DFT results

Crystal, System, Theory, Remark, Lower bound on the base-10 logarithm of the uptake rate on Cu(111) relative to Ta2O5 at 150 °C, Lower bound on the base-10 logarithm of the uptake rate on Cu(111) relative to Ta2O5 at 250 °C, Lower bound on the base-10 logarithm of the uptake rate on Cu(111) relative to Ta2O5 at 350 °C, Upper limit of log10(R_Cu(111)/R_Ta2O5) for uptake at 150 °C, Upper limit of log10(R_Cu(111)/R_Ta2O5) for uptake at 250 °C, Upper limit of log10(R_Cu(111)/R_Ta2O5) for uptake at 350 °C
clean Cu(111) compared with amorphous Ta2O5 with an OH density of 4.7 nm⁻², "initial uptake of trichloro(cyclopentadienyl)hafnium with no inhibitor, precursor at 10 Pa", transition-state theory on optB88-vdW//r2SCAN+rVV10 (no better than guessing on published processes), "r2SCAN+rVV10 missed its lab check on sticking probabilities; first steps on ideal surfaces, not a film's selectivity; one patch of a glass that a learned potential made; the limits are for a further step that takes 1 s or no time; the slab has a lower form; this approach missed its lab check on selectivity", -8.9, -10.6, -11.7, 0.0, -0.3, -0.8